Calculated properties

When B at the Si position (site 3 of 5) in trigonal ordered Sn0.375Si0.625 (P3m1) (1 in every 20 substituted) is calculated with PBE, the density of states within about 0.4 eV of the Fermi level is 0.097 states/eV per atom.

We ran TPSS on face-centered cubic Y and found that its density of states within about 0.4 eV of the Fermi level is 1.627 states/eV per atom.

When a neutral Ag vacancy defect in trigonal AgCu2Al (P3m1) (36-site supercell) is calculated with r2SCAN, the density of states within about 0.4 eV of the Fermi level is 0.308 states/eV per atom.

We ran PBEsol on Cu at the Au position in hexagonal Mg3Au (P63/mmc) (1 in every 8 substituted) and found that its density of states within about 0.4 eV of the Fermi level is 0.308 states/eV per atom.

When a neutral native Ir interstitial in trigonal Mo3IrCuAl3 (P3m1) (32-site supercell) is calculated with PBEsol, the density of states within about 0.4 eV of the Fermi level is 0.599 states/eV per atom.

We ran PBEsol on a neutral Si vacancy defect (next to 4 C) in trigonal GeSi3C3Sn (P3m1) (32-site supercell) and found that its density of states within about 0.4 eV of the Fermi level is 0.168 states/eV per atom.

When Al at the Si position (next to 4 Si and 8 Ti) in orthorhombic ordered TiSi0.75Ge0.25 (Fmmm) (Al doping level: 16.7%) is calculated with LDA (VWN), the density of states within about 0.4 eV of the Fermi level is 0.635 states/eV per atom.

We ran PW91 on Ge at the P position (next to 1 B) in monoclinic AlBP2 (C2/m) (Ge doping level: 6.25%) and found that its density of states within about 0.4 eV of the Fermi level is 0.115 states/eV per atom.

We ran PBE on orthorhombic LiBC5 (Amm2) and found that its density of states within about 0.4 eV of the Fermi level is 0.024 states/eV per atom, its shear modulus (Hill average) is 93.47 GPa and its Young's modulus (Hill average) is 227.3 GPa.

We ran LDA on As at the C position (next to 4 Mo) in trigonal MoSiC2 (P3m1) (1 in every 16 substituted) and found that its density of states within about 0.4 eV of the Fermi level is 0.387 states/eV per atom.

When hcp Cd(10-10) surface (10.2 Å thin film) is calculated with PBE+D3, the density of states within about 0.4 eV of the Fermi level is 0.357 states/eV per atom.

We ran LDA on trigonal Pd5NiTe6 (P-3m1) and found that its density of states within about 0.4 eV of the Fermi level is 0.583 states/eV per atom.